According to GGA-PBEsol, an ordered alloy with Y substituting for 1 of 16 Cu atoms in Cu (Fm-3m, #225) (Cu15Y, no net charge, symmetry Im-3m, stretched along [110], other stresses zero) has a Cauchy stress at 6.8% tensile strain of 3.09 GPa, a Cauchy stress at 7.5% tensile strain of 3.01 GPa and a Cauchy stress at 10% tensile strain of 2.10 GPa. According to RPBE, W (Pm-3n) (A15 structure, in tension along [111], other stresses relaxed) has a Cauchy stress at 15% tensile strain of 27.0 GPa, a Cauchy stress at 17.5% tensile strain of 27.3 GPa, a Cauchy stress at 20% tensile strain of 27.1 GPa, a Cauchy stress at 22.5% tensile strain of 26.9 GPa, a Cauchy stress at 25% tensile strain of 27.1 GPa and a Cauchy stress at 27.5% tensile strain of 27.4 GPa. According to GGA-PBEsol, an ordered alloy with Si on 1 of 16 Ru sites in Ru (P63/mmc) (neutral Ru15Si cell of symmetry P-6m2, in tension along [0001], other stresses relaxed) has a Cauchy stress at 12.5% tensile strain of 38.2 GPa, a Cauchy stress at 13.8% tensile strain of 37.6 GPa and a Cauchy stress at 15% tensile strain of 36.4 GPa.